compound & symmetry & functional & average of the 4 shortest interatomic distances from the N site [Å] \\
\hline
Ga$_2$Al$_2$In$_3$N$_2$As$_5$ & Cm, no. 8 & r²SCAN & 2.169 \\
B6N5Sb & Cm & PBEsol & 1.596 \\